crystal	symmetry	system	method	result	observed
ScRh₆C₂S₂	Pm	biaxially strained by +1% in the (100) plane	TPSS	mean density of states in a window of roughly ±0.4 eV centred on EF 0.572 states/eV per atom	-
rock-salt zinc telluride	-	-	GGA-PBE	mean density of states in a window of roughly ±0.4 eV centred on EF 0.430 states/eV per atom; ΔE relative to the WZ phase 289.6 meV/atom	-
AgCu₄As₃S₄	Pm	-	GGA-PBE	mean density of states in a window of roughly ±0.4 eV centred on EF 0.326 states/eV per atom	-
HfNb₃O₈	Immm	-	GGA-PBE	mean density of states in a window of roughly ±0.4 eV centred on EF 0.556 states/eV per atom	-
RuAl₂	Pmmn	-	GGA-PBE	mean density of states in a window of roughly ±0.4 eV centred on EF 0.407 states/eV per atom; direction-averaged ωp 5.765 eV; direction-averaged resistivity scaling figure of merit (ρ0λ) 11.09 10⁻¹⁶ Ω m²	-
Co6HfZr2Si6	C2/m	+0.8% biaxial strain in the (001) plane	AM05	mean density of states in a window of roughly ±0.4 eV centred on EF 0.607 states/eV per atom	-
iron diboride	P6/mmm	-	GGA-PBEsol	mean density of states in a window of roughly ±0.4 eV centred on EF 0.655 states/eV per atom; spin polarization near the Fermi level -37.98 %; maximum spin magnetic moment on a single atom 0.598 μ_B	-
iron	I4/mmm	-	r²SCAN	mean density of states in a window of roughly ±0.4 eV centred on EF 1.060 states/eV per atom; maximum spin magnetic moment on a single atom 2.388 μ_B	Fe (γ (fcc), Fm-3m): ordered moment 0.7 μB (for Fe, approximate, metastable γ-Fe at low temperature)
ordered HfSi₀.₈₇₅Ge₀.₁₂₅	C2/m	-	r²SCAN	mean density of states in a window of roughly ±0.4 eV centred on EF 0.415 states/eV per atom	-
Mg7MnAs4	P-42m	on the lattice of Li7MnAs4	GGA-PBE	mean density of states in a window of roughly ±0.4 eV centred on EF 0.472 states/eV per atom; spin polarization near the Fermi level -47.95 %; maximum spin magnetic moment on a single atom 2.582 μ_B	-
Mg14AgSb	P-6m2	-	optB88-vdW	mean density of states in a window of roughly ±0.4 eV centred on EF 0.385 states/eV per atom	-
Ag₉In₂Sn	P2/m	-	r²SCAN	mean density of states in a window of roughly ±0.4 eV centred on EF 0.289 states/eV per atom	-